First-principles data

r2SCAN+SOC run on AgIrZn2 in I-4m2, on the lattice of MgIrZn2 finished: density of electronic states g(E) within roughly 0.2 eV on either side of the Fermi level = 0.422 states/eV per atom, ⟨vF⟩ = 5.799 10⁵ m/s
HSE06 hybrid DFT run on Ru2TiW in Cmcm finished: density of electronic states g(E) within roughly 0.2 eV on either side of the Fermi level = 0.618 states/eV per atom
GGA-PBEsol run on CdCs2F6Rb in C2/m finished: density of electronic states g(E) within roughly 0.2 eV on either side of the Fermi level = 0.874 states/eV per atom
DFT-LDA run on CaLuMgO6W in Cm finished: density of electronic states g(E) within roughly 0.2 eV on either side of the Fermi level = 0.492 states/eV per atom
PBEsol+SOC run on CaCu5Si in P4/mmm finished: density of electronic states g(E) within roughly 0.2 eV on either side of the Fermi level = 0.271 states/eV per atom
OFR2 run on P2ScY2Zr in Immm finished: density of electronic states g(E) within roughly 0.2 eV on either side of the Fermi level = 1.092 states/eV per atom
GGA-PBEsol run on CsNaO2Cl in Cm finished: density of electronic states g(E) within roughly 0.2 eV on either side of the Fermi level = 1.575 states/eV per atom, Hill-averaged shear modulus GH = 7.46 GPa, E_VRH = 19.91 GPa, Poisson's ratio from the Hill-averaged bulk and shear moduli = 0.334, speed of sound (longitudinal, polycrystalline) = 3.015 km/s, transverse sound velocity vt of the polycrystalline aggregate = 1.506 km/s
HSE06 hybrid DFT run on CrK2O2 in P-3m1 finished: density of electronic states g(E) within roughly 0.2 eV on either side of the Fermi level = 0.135 states/eV per atom, spin polarization near the Fermi level = 0.64 %, highest spin magnetic moment among all atomic sites = 2.719 Bohr magnetons
OFR2 run on MgRuY2 in P4/mmm finished: density of electronic states g(E) within roughly 0.2 eV on either side of the Fermi level = 0.674 states/eV per atom, ⟨vF⟩ = 3.436 10⁵ m/s
HISS+SOC run on CNVZr in P4/nmm, in the unit cell of VTiCN finished: density of electronic states g(E) within roughly 0.2 eV on either side of the Fermi level = 0.332 states/eV per atom
r2SCAN+rVV10 run on Mo3S5Te in P3m1 finished: density of electronic states g(E) within roughly 0.2 eV on either side of the Fermi level = 0.331 states/eV per atom
HSE06 hybrid DFT run on CoCuNi in Imm2 (remark: doubtful: it relaxed to a cell whose proportions differ from the given one's by over 8%) finished: density of electronic states g(E) within roughly 0.2 eV on either side of the Fermi level = 0.321 states/eV per atom, spin polarization near the Fermi level = -32.92 %, highest spin magnetic moment among all atomic sites = 2.259 Bohr magnetons
DFT-LDA run on Ag2CuMo2 in I4mm, +1.6% uniaxial deformation along [001] finished: density of electronic states g(E) within roughly 0.2 eV on either side of the Fermi level = 0.713 states/eV per atom
GGA-PBEsol run on Mo2AuC in P63/mmc finished: density of electronic states g(E) within roughly 0.2 eV on either side of the Fermi level = 0.623 states/eV per atom, Hill-averaged shear modulus GH = 88.93 GPa, E_VRH = 237.2 GPa, elastic stiffness coefficient c11 = 363.3 GPa, elastic stiffness coefficient c12 = 166.2 GPa, elastic stiffness coefficient c13 = 180.7 GPa
DFT-LDA run on Cu3Ga in Pm-3m finished: density of electronic states g(E) within roughly 0.2 eV on either side of the Fermi level = 0.280 states/eV per atom, ⟨vF⟩ = 11.12 10⁵ m/s
GGA-PBEsol run on GeHgSb2 in R-3m finished: density of electronic states g(E) within roughly 0.2 eV on either side of the Fermi level = 0.498 states/eV per atom, ⟨vF⟩ = 10.13 10⁵ m/s, Hill-averaged shear modulus GH = 23.57 GPa, E_VRH = 63.14 GPa, elastic stiffness coefficient c11 = 96.79 GPa, elastic stiffness coefficient c12 = 43.69 GPa
BEEF-vdW run on CuPd2Sn4 in R-3m (remark: doubtful) finished: density of electronic states g(E) within roughly 0.2 eV on either side of the Fermi level = 0.405 states/eV per atom
r2SCAN+D3(BJ) run on In2SY2 in R-3m finished: density of electronic states g(E) within roughly 0.2 eV on either side of the Fermi level = 0.572 states/eV per atom
HISS run on PdPt2 in I4/mmm finished: density of electronic states g(E) within roughly 0.2 eV on either side of the Fermi level = 1.066 states/eV per atom, ⟨vF⟩ = 5.182 10⁵ m/s
rVV10 run on orthorhombic P2W, shear strain of +6.75% between the [010] and [100] directions finished: density of electronic states g(E) within roughly 0.2 eV on either side of the Fermi level = 0.183 states/eV per atom
DFT-LDA run on Nb3Ta2Ti in R-3m, in the unit cell of Ta2Nb3V finished: density of electronic states g(E) within roughly 0.2 eV on either side of the Fermi level = 1.227 states/eV per atom
GGA-PBEsol run on As2Ga3InSb2 in R3m finished: density of electronic states g(E) within roughly 0.2 eV on either side of the Fermi level = 0.035 states/eV per atom
SG4 run on ThCr2Si2-type Co2Si2Sr finished: density of electronic states g(E) within roughly 0.2 eV on either side of the Fermi level = 0.453 states/eV per atom
WC run on MgScCu2 in Fm-3m, -2% biaxial strain in the (111) plane finished: density of electronic states g(E) within roughly 0.2 eV on either side of the Fermi level = 0.687 states/eV per atom, ⟨vF⟩ = 4.832 10⁵ m/s
r2SCAN+SOC run on HfZrRh6 in P4/mmm finished: density of electronic states g(E) within roughly 0.2 eV on either side of the Fermi level = 0.793 states/eV per atom
DFT-LDA run on CaLaNi2Si4 in Amm2, +3% equibiaxial strain in (100) finished: density of electronic states g(E) within roughly 0.2 eV on either side of the Fermi level = 0.450 states/eV per atom
HISS run on PtTe in R-3m, -0.8% equibiaxial strain in (0001) finished: density of electronic states g(E) within roughly 0.2 eV on either side of the Fermi level = 0.372 states/eV per atom, ⟨vF⟩ = 9.714 10⁵ m/s
HSE06 hybrid DFT run on hcp Au in P63/mmc finished: density of electronic states g(E) within roughly 0.2 eV on either side of the Fermi level = 0.244 states/eV per atom, ⟨vF⟩ = 15.95 10⁵ m/s
GGA-PBEsol run on CGeZr2 in R-3m finished: density of electronic states g(E) within roughly 0.2 eV on either side of the Fermi level = 0.412 states/eV per atom, ⟨vF⟩ = 5.146 10⁵ m/s, polarization-averaged intraband plasma energy = 4.707 eV, in-plane Drude plasma frequency = 5.082 eV, c-axis Drude plasma frequency = 3.847 eV, directionally averaged resistivity–mean free path product = 14.52 10⁻¹⁶ Ω m²
HSE03 run on CsCl-type InRh, -3% equibiaxial strain in (001) finished: density of electronic states g(E) within roughly 0.2 eV on either side of the Fermi level = 0.260 states/eV per atom, ⟨vF⟩ = 8.513 10⁵ m/s, average in-plane stress (σxx + σyy)/2 (tensile > 0) = -1.311 GPa
GGA-PBEsol run on Sc3Pt2Al in Immm, -2% biaxial strain in the (001) plane finished: density of electronic states g(E) within roughly 0.2 eV on either side of the Fermi level = 0.636 states/eV per atom, strain energy = 8.089 meV atom⁻¹, average in-plane stress (σxx + σyy)/2 (tensile > 0) = -3.714 GPa
rev-vdW-DF2 run on Mo4Cu in I4/m, on the lattice of Mo4Ag finished: density of electronic states g(E) within roughly 0.2 eV on either side of the Fermi level = 0.954 states/eV per atom